Calculations on Mo on Mg's site in Mg3CdTe4 (P-43m) (an ordered alloy) with DD-RSH-CAM yield a nearest-neighbour Mo–Te distance, charge state -1 of 2.87 Å and a Mo dopant offset from the lattice site at q = -1 of 0.01 Å.
Calculations on gaseous Sn(OH)(iPr-amd)⁺ (doublet, cation of: (N,N'-diisopropylacetamidinato)(hydroxo)tin) with ωB97X-D3(BJ) yield an interatomic distance d(Sn-O) of 1.974 Å, a minimum center–ligand bond length r(Sn–N) of 2.332 Å, a maximum centre-to-ligand Sn–N distance of 2.344 Å, a N-Sn-N bond angle of 55 deg, a θ$_{min}$(N–Sn–O) of 84 deg and a θ$_{max}$(N–Sn–O) of 85 deg.